Computed values

At the r²SCAN+rVV10 level, the band of the Mg-O stretch of OH2 bonded to Mg (one mode per cell) at the reacting site before the step Mg-O-H* + HfCl4 → Mg-O-HfCl3* + HCl (earlier: MgCp2 binds at O-H and loses Cp as CpH, then H2O replaces the grafted group's Cp with OH, releasing CpH) on hydroxylated (101) face of α-cristobalite SiO2 with 4.9 OH nm⁻² present as single silanols (in-plane cell area of 1.6 nm²) (remark: such values missed their lab check in r2SCAN+rVV10; other bonds also changed, which the equation doesn't show; less sure, as it couples to atoms that were held) shows a harmonic wavenumber of 443 cm-1 and a harmonic wavenumber with D in place of H of 433 cm-1.